DFT results

At the PBE0-D3(BJ) on r²SCAN+rVV10 geometries level, the reaction Si-N + HBr → Si-Br + H-N of one molecule with one Si-N bond in silicon-rich hydrogenated amorphous silicon nitride (SiN:H) with 13% H (modelled as Si52N56H16) (lowest found in a search over such bonds) (remark: the same calculation in r2SCAN+rVV10 missed its lab check on reaction energies; the glass is a bond-switching model; the attacked bond doesn't fully break) shows an energy of reaction from the separated gas molecule and glass, negative when energetically favored of -0.89 eV.
According to r²SCAN+rVV10, NH2 adsorbed on Ge(111), with one Cl on each top Ge atom (coverage 0.80 per nm², intact) (remark: not checked against measurements; distant slab atoms move, so it may depend on the cell's size) has an adsorbate binding energy E$_{b}$ (more negative = stronger binding) of -0.97 eV.
According to r²SCAN+rVV10, β-Si$_{3}$N$_{4}$(0001) with 6.0 OH and 6.0 NH per nm², after adsorbing 0.7 HCl per nm² (1.50 nm² cell) (remark: from a provisional projection; the starting surface has a lower form) has a back-bond strength as mean ICOHP before modification, N–Si bonds that stay intact at surface N bonding to 1 added H of -8.42 eV and a mean ICOHP of the intact N–Si back bonds after modification, for surface N bonded to 1 added H of -6.52 eV.
At the PW6B95-D3(BJ)//ωB97X-D3(BJ) level, the addition MoOF$_{4}$(g) + N$_{2}$H$_{4}$(g) → Mo(NH$_{2}$NH)(OH)F$_{4}$(g) (remark: not checked against measurements) shows an enthalpy of reaction at 298 K of -17.5 kJ/mol.
According to r²SCAN+rVV10//rev-vdW-DF2, CH$_{3}$CHCH$_{2}$ adsorbate on Ni$_{2}$Al$_{3}$(10$\bar{1}$1), Al-terminated (remark: the same calculation in rev-vdW-DF2 missed its lab check on binding energies) has a Gibbs adsorption energy within the harmonic approximation at 200 °C and 10 Pa of -0.37 eV, a Gibbs adsorption energy within the harmonic approximation at 300 °C and 10 Pa of -0.10 eV and a Gibbs adsorption energy within the harmonic approximation at 400 °C and 10 Pa of 0.17 eV.
According to r²SCAN, (0001) cleavage through a layer of substitutional Cd on Ru sites in Ru [P6$_{3}$/mmc] (3.95 Cd per nm² or 1 per 4 primitive cells of the plane, neutral cell, cut between atomic planes 2.13 Å apart) (remark: this method missed its lab check; r2SCAN probably overstates the clean faces' magnetism) has a change in relaxed work of separation per Cd atom (bulk-to-surface segregation energy, negative if embrittling) of -2.34 eV and a relaxed (W$_{sep}$ − W$_{sep}$,pure)/W$_{sep}$,pure of -25.8 %.
According to RPBE on r²SCAN geometries, an excess Ti atom in non-crystalline W$_{39}$Si$_{23}$N$_{38}$ (relaxed from the largest voids, mean over sites) (remark: the same calculation in r2SCAN missed its lab check; a learned potential made the glass; an estimate, as the glass settled further at some sites; the glass settled further at some sites; single hops understate the barrier to diffusion) has a saddle-point energy of the lowest-barrier hop relative to bulk Ti of 0.26 eV.
At the ωB97M-V without VV10//ωB97X-D3(BJ) level, gaseous Co(CO)2(NO)(PMe3) (name: dicarbonyl(nitrosyl)(trimethylphosphine)cobalt) (remark: not checked against measurements; spin-contaminated) shows a static electronic polarizability (α$_{xx}$ + α$_{yy}$ + α$_{zz}$)/3 of 20.9 Å3.